Calculated properties

CuAu-ordered GaAlN2 [P-4m2] by GGA-PBE -> electron effective mass 0.27 electron masses
Ba [Im-3m] by r²SCAN -> phonon-limited resistivity at 300 K 24.9 μΩ cm; vs measured: resistivity = 35.7 μΩ cm (bcc, 293 K)